Calculated properties

| Formula | System | Method | Result |
|---|---|---|---|
| gaseous Mg(NMe2)2 | name: bis(dimethylamido)magnesium | ωB97M-V//ωB97X-D3(BJ) | proportion of N 2p character in the vertically ionised molecular orbital 77 %; proportion of H 1s character in the vertically ionised molecular orbital 19 %; r$_{rms}$ (ionized orbital, vertical ionization) 1.5 angstrom |
| gaseous Ti(NMe2)4 | name: tetrakis(dimethylamido)titanium (TDMAT) | ωB97M-V//ωB97X-D3(BJ) | proportion of N 2p character in the vertically ionised molecular orbital 74 %; proportion of H 1s character in the vertically ionised molecular orbital 17 %; proportion of Ti 3d character in the vertically ionised molecular orbital 4 %; r$_{rms}$ (ionized orbital, vertical ionization) 2.2 angstrom |
| gaseous AlH2(hmds) | name: (bis(trimethylsilyl)amido)dihydridoaluminium | ωB97M-V//ωB97X-D3(BJ) | proportion of N 2p character in the vertically ionised molecular orbital 59 %; proportion of C 2p character in the vertically ionised molecular orbital 24 %; proportion of H 1s character in the vertically ionised molecular orbital 8 %; r$_{rms}$ (ionized orbital, vertical ionization) 2.1 angstrom |
| gaseous SiH3(NSi2H6) | name: trisilylamine (TSA) | ωB97M-V//ωB97X-D3(BJ) | proportion of N 2p character in the vertically ionised molecular orbital 62 %; proportion of H 1s character in the vertically ionised molecular orbital 34 %; r$_{rms}$ (ionized orbital, vertical ionization) 1.9 angstrom |